Simulation summary

r²SCAN predicts that the (001) marcasite lithium superoxide surface (terminated by LiO₂ over LiO₂, from the bulk band edges) has an electron affinity of 4.32 eV.

r²SCAN predicts that the (110) ferroelectric strontium bismuth tantalate surface (terminated by BiO over O, from the bulk band edges) has an electron affinity of 3.87 eV. Experiment gives SrBi2Ta2O9 (Cmc21) an electron affinity of 3.4 eV (film, XPS).

r²SCAN predicts that the (010) surface of BaBi2O6 (Fddd) (ending in BaBi2O6 over BaBi2O6, from the bulk band edges) has an electron affinity of 5.16 eV.

r²SCAN+rVV10 predicts that the (110) germanium difluoride surface (Pnma) (terminated by Ge over F, from the bulk band edges) has an electron affinity of 2.75 eV.

HSE gives the (101) surface of InAl2P3 (Cc) (ending in P over InAl2P, from the bulk band edges) an electron affinity of 3.68 eV.

HSE gives the (110) Cu₂GaBSe₄ surface (I-4) (terminated by Se over CuGa, from the bulk band edges) an electron affinity of 3.50 eV.

r²SCAN predicts that the (010) surface of RuP2O7 (P-1) (ending in O over O, from the bulk band edges) has an electron affinity of 8.08 eV.

HSE gives the (110) Ba₄Zr₃TiO₁₂ surface (I4mm) (terminated by half a plane of O over Ba₂ZrTiO₂, from the bulk band edges) an electron affinity of 2.59 eV.

r²SCAN+rVV10 predicts that the (001) C₇H₁₄AgF₃O₃S₄Si surface (P2₁) (terminated by H over half a plane of H, H, C and 2 H, from the bulk band edges) has an electron affinity of 1.15 eV.

r²SCAN+rVV10 predicts that the (110) surface of K2GeAs2 (Ibam) (ending in K over As, from the bulk band edges) has an electron affinity of 1.17 eV.

r²SCAN predicts that the (001) surface of Cu2ZnSiTe2Se2 (C2) (ending in half a plane of Zn over Te, from the bulk band edges) has an electron affinity of 4.20 eV.

HSE gives the (001) ZnIn₂Te₃Se surface (P1) (terminated by half a plane of In over Te, from the bulk band edges) an electron affinity of 3.95 eV.

HSE predicts that the (010) Pd₂Se₃ surface (Cmcm) (terminated by 2 Se over Se, from the bulk band edges) has an electron affinity of 4.50 eV.

HSE predicts that the (110) Cu₂InGaTe₂Se₂ surface (C2) (terminated by Te over Ga, from the bulk band edges) has an electron affinity of 4.30 eV.

r²SCAN predicts that the (100) surface of PtSnS (Pca21) (ending in SnS over Pt, from the bulk band edges) has an electron affinity of 4.54 eV.

r²SCAN+rVV10 gives the (40-1) Ag₂HfTe₃ surface (C2/m) (terminated by Te over half a plane of Ag and Te, from the bulk band edges) an electron affinity of 4.25 eV.

HSE predicts that the (10-1) surface of Ba2ZnSbP (P21/m) (ending in Sb over Ba, from the bulk band edges) has an electron affinity of 2.36 eV.

HSE predicts that the (010) α-manganese molybdate surface (terminated by 2 O (out of 6 O) over Mn, half a plane of Mo, 4 O (out of 6 O) and Mn₂Mo₂O₄, from the bulk band edges) has an electron affinity of 2.98 eV.

HSE predicts that the (11-1) surface of SrCrF6 (C2/m) (ending in 2 F over SrCrF2, from the bulk band edges) has an electron affinity of 6.88 eV.

HSE gives the (110) beta-silver gallium oxide surface (terminated by O over Ga and O, from the bulk band edges) an electron affinity of 5.82 eV.

r²SCAN+rVV10 gives the (100) C₆H₄Cl₂CuN₂S surface (P2₁/m) (terminated by 2 Cl over C₄N₂H₂S, from the bulk band edges) an electron affinity of 5.99 eV.

r²SCAN gives the (001) Sr₃B₂S₆ surface (C2/c) (terminated by S over Sr, from the bulk band edges) an electron affinity of 2.27 eV.

r²SCAN gives the (013) Ag₂MgGaF₇ surface (Imma) (terminated by 2 F over F and F, from the bulk band edges) an electron affinity of 4.60 eV.

HSE gives the (001) surface of HfTiO4 (I-4m2) (ending in O over Hf, from the bulk band edges) an electron affinity of 3.80 eV.

HSE gives the (010) (H₃O)Al(H₅O₂)F₅·2H₂O surface (Pc) (terminated by half a plane of H₄F₂ over 2 H, from the bulk band edges) an electron affinity of 1.15 eV.

r²SCAN predicts that the (11-22) LiEu₄(CN₂)₃I₃ surface (P6₃/mmc) (terminated by half a plane of Eu over half a plane of I, half a plane of N, half a plane of LiC, half a plane of N, half a plane of I, half a plane of Eu and N, from the bulk band edges) has an electron affinity of 2.14 eV.

r²SCAN+rVV10 predicts that the (100) BaGa₂Sb₂ surface (Pnma) (terminated by Ga over Ba, from the bulk band edges) has an electron affinity of 3.30 eV.

HSE gives the (20-1) surface of C6H8ClCuN2 (C2/c) (ending in half a plane of H over NH, C, C, C, H, CuC, 2 H, HCl, CH, C, N, N, C, CH, HCl, 2 H, CuC, H, C, C, C, NH, 4 H and NH, from the bulk band edges) an electron affinity of 3.33 eV.

HSE gives the (001) surface of KVO2(SO4)·3H2O (P21) (ending in OH over O, from the bulk band edges) an electron affinity of 3.83 eV.

r²SCAN gives the (331) iron mononitride surface (F-43m) (terminated by Fe over N, from the bulk band edges) an electron affinity of 4.01 eV.

r²SCAN predicts that the (111) Ca₂HfSnN₄ surface (P2/m) (terminated by 2 N over Ca₂HfSn, from the bulk band edges) has an electron affinity of 2.20 eV.

HSE gives a (010)-oriented surface of wollastonite (calcium metasilicate) (P-1) (terminated by Si over CaO, from the bulk band edges) an electron affinity of -0.02 eV.